Calculated properties

formula, symmetry, system, theory, ionization energy [eV]
Mg3HgTe4, P-43m, "(110) surface, ending in MgHgTe2 over Mg2Te2, from the bulk band edges", HSE06 hybrid DFT, 6.20
tetragonal MgZnSn2As4, I-4, "(110) facet, As termination above MgSn, from the bulk band edges", HSE06 hybrid DFT, 5.23
cubic TaPtAl, F-43m, "(110) facet, TaPtAl termination above TaPtAl, from the bulk band edges", HSE06 hybrid DFT, 5.04
cubic Ba2InNbO6, Fm-3m, "(111) facet, a half layer of In termination above BaO3, from the bulk band edges", HSE06 hybrid DFT, 5.03
rhombohedral K2SrCr2O8, R-3m, "(01-15) facet, O termination above 2 O, from the bulk band edges", r2SCAN meta-GGA, 7.20
rock-salt SrTe, Fm-3m, "(110) surface, ending in SrTe over SrTe, from the bulk band edges", r2SCAN+rVV10, 4.74
trigonal BaZnMnF6, P312, "(10-11) facet, F termination above F and Mn, from the bulk band edges", HSE06 hybrid DFT, 6.60
tetragonal Cu2InAlTe4, I-4, "(101) facet, Cu termination above Te and Cu, from the bulk band edges", r2SCAN+rVV10, 4.88